Computed values

Within HSE06 with spin–orbit coupling, electrons in HgCd3S4 (space group P-43m) is found to have a Seebeck coefficient at 900 K (doping 1e+18 per cm³) of -397 μV/K, a Seebeck coefficient at 900 K (doping 1e+19 per cm³) of -209 μV/K and a Seebeck coefficient at 900 K (doping 1e+20 per cm³) of -74 μV/K.
Within HSE06 with spin–orbit coupling, holes in BaV2O6 (space group C2/m) (remark: The holes are so heavy that they may hop rather than move in bands, which the calculation assumes) is found to have a Seebeck coefficient at 900 K (doping 1e+18 per cm³) of 892 μV/K, a Seebeck coefficient at 900 K (doping 1e+19 per cm³) of 694 μV/K, a Seebeck coefficient at 900 K (doping 1e+20 per cm³) of 496 μV/K and a Seebeck coefficient at 900 K (doping 1e+21 per cm³) of 297 μV/K.